compound, symmetry, method, remark, effective mass of electrons [m₀]
cubic RbLi2As, Fm-3m, AM05, -, 0.15
BaYAgS2Se, Cmcm, TASK, -, 0.77
tetragonal SrZrO2Te, P4mm, HSE06, -, 0.41
Pb3Mg3Se5Te, P3m1, HSE06, -, 0.60
rhombohedral InAl3PSb3, R3m, HSE06, -, 0.19
rhombohedral NaIrTe2, R3m, r2SCAN, -, 0.24
rhombohedral CaMgTe2, R-3m, LDA, -, 0.29
orthorhombic Rb2PdO2, Cmc21, r²SCAN+D3(BJ)-ATM, -, 2.30
monoclinic YNbS4, C2/c, PBEsol, doubtful: the gap is so narrow that the bands may be inverted, 0.34
trigonal Cu2ThBr6, P-31m, SCAN, doubtful, 0.52
SrPbO3, R-3, HSE06, -, 0.38
Cu2MnGeS4, I-4, HISS, -, 0.30
tetragonal ordered InP0.4Sb0.6, I-4m2, TASK, -, 0.04
rhombohedral ordered ZnS0.8Te0.2, R3m, TASK, -, 0.23
rhombohedral BaSc2HfO6, R3, OFR2, -, 1.87
monoclinic Sr2ThAg2S5, C2/m, r²SCAN+D4, -, 0.59